Q: What does HSE03 give for SbVO4 [Cmmm, orthorhombic] (in the SbNbO4 lattice)?
A: The calculated energy gap is 0.00 eV.

Q: What does PET-MAD-S 1.6 (machine-learned potential) give for the titanium niobium aluminum carbide TiNbAlC [P63mc, hexagonal]?
A: The formation energy is -0.75 eV/atom.

Q: What does PBE give for Pb2ZrTiO6 [P4mm]?
A: The ΔE relative to Pmm2 is -7.69 meV per atom.

Q: What does PBEsol give for the Ta-Al compound Ta3Al5 [P4/mmm, tetragonal] (remark: doubtful)?
A: The electronic density of states near the Fermi level (within about 0.2 eV) is 0.426 states/eV per atom.

Task: estimate the PBE result for Heusler TaRu2Al.
Answer: cell volume per atom 14.8 Å3/atom

Task: estimate the MACE-MPA-0 (machine-learned potential) result for the Fe-Pd compound Fe7Pd [Im-3m, cubic].
Answer: G_VRH 77.41 GPa, Young's modulus (Voigt–Reuss–Hill average) 203.6 GPa, C11 238.9 GPa, C12 155.8 GPa, C44 117.2 GPa and isotropic Poisson ratio (VRH) 0.315

Q: What does PET-MAD-S 1.6 (machine-learned potential) give for ordered Sn0.5Ge0.5O2 [Cmmm, orthorhombic] (uniaxial strain ∥ [001]: -3%)?
A: The lowest q = 0 optical phonon frequency ν_opt (minus sign if imaginary) is 112.6 cm^-1.

Q: What does TPSS give for the iron cobalt silicide FeCo3Si4 [R3, rhombohedral]?
A: The magnetic moment per atom is 0.13 Bohr magnetons per atom.